1. Mg2Ni3Sn2 (R3m, No. 160): r2SCAN absorption of a small sphere in water (400 to 700 nm) 19 μm²/μm³, absorption of a small sphere in water (700 to 1350 nm) 7.5 μm²/μm³
2. Be13Pa (Fm-3c, No. 226): r2SCAN absorption of a small sphere in water (400 to 700 nm) 11 μm²/μm³, absorption of a small sphere in water (700 to 1350 nm) 6.2 μm²/μm³
3. CaAgTeF (P4/nmm): r²SCAN shifted to the HSE06 gap refractive index at long wavelengths 2.55, electronic permittivity 6.49, refractive index at 589 nm 2.81, birefringence at long wavelengths 0.033, birefringence at 589 nm 0.055, onset of direct absorption at 1 per μm 2.22 eV
4. Cl4Cs2Sr (Pbam, No. 55): r²SCAN+rVV10 electron mass (along c) 0.45 m_e, electron mass (along b) 0.58 m_e, electron mass (along a) 0.60 m_e
5. MoSi6V2 (C222, No. 21): r2SCAN quadrupole coupling size (Mo) 2.10 MHz, highest NQR line (Mo) 0.628 MHz
6. Ag5Ba2S6Y (C2/m, No. 12): HSE06 calculated least direct gap 2.45 eV, calculated band gap with spin-orbit coupling 2.23 eV
7. IrTeY4 (Pnma, No. 62), iridium-193 Mössbauer spectra: r2SCAN isomer shift against Ir metal (Ir) 2.34 mm/s
8. Al2Ba3MoO8 (P-3m1, No. 164): HSE06 calculated least direct gap 1.82 eV
9. Ra2PbO4 (I4/mmm): r2SCAN nearest neighbours (Pb–O) 2.16 Å, nearest neighbours (Ra–O) 2.70 Å
10. Br10CoY6 (P-1, No. 2): r²SCAN+rVV10 net moment 0.00 μB/atom
11. CdMnCl4 (R-3m): r²SCAN+U+rVV10 shifted to the HSE06 gap refractive index at 589 nm (across c) 1.88, refractive index at 589 nm (along c) 1.83
12. Cl6MnNaRb3 (R-3m, No. 166): HSE06 calculated least direct gap 5.02 eV